Simulation summary

| crystal | symmetry | functional | formation energy [eV per atom] |
|---|---|---|---|
| monoclinic Mn3Ni2Ga7 | C2/c, no. 15 | PBE | -0.09 |